Computed values

r²SCAN run on WN [Pm-3m], diffusion of interstitial Ir finished: Bader charge of Ir (at the transition state) = 0.45 e, magnetic moment of Ir (at the transition state) = 0 μB, relaxation volume (at the transition state) = 14.2 Å³, shortest Ir-N distance (at the transition state) = 2.07 Å, shortest Ir-W distance (at the transition state) = 2.69 Å
ωB97M-V/SMD//B3LYP-D4 run on HF/HCl-driven aqueous cleavage of the Si-O bond in the SiO_xN_y model cluster Si(NH2)3-OSiH3, 1 M pre-complexed etchant, +3 explicit H2O, associative route (remark: this method missed its lab check; in ωB97M-V/SMD it lies below a neighboring minimum, so is no barrier from that side) finished: Gibbs energy of the third transition state relative to the separated reactants (H transfer, 25 °C) = -84.0 kJ/mol, Gibbs energy of the fifth transition state relative to the separated reactants (Si-O breaks, 25 °C) = -74.8 kJ/mol
RPBE//r²SCAN+rVV10 run on bare GaSb(110) slab, etch step *SbH2 + *SbH → *Sb + SbH3(g) (SbH3 forming from SbH2 and a neighbouring SbH; once the site has reacted with 3 HBr), supercell cross-section 1.58 nm² (remark: not checked against measurements; a better way to the gas may need less; includes a rearrangement after desorption; other bonds change too) finished: desorption energy of the gaseous product = -0.16 eV
PBEsol on HSE06 geometries run on MgO [Fm-3m], (H_i + B_Mg) complex, charge +1, spin 1/2, about Cs symmetry, nucleus: Mg with 6 O at 2.07 to 2.12 Å, 4.69 Å from the atom with the most spin (remark: this charge is never the stable one) finished: quadrupole coupling eQVzz/h of ²⁵Mg = 2.74 MHz, net spin on the atom (in its Voronoi cell) = 0.015 electrons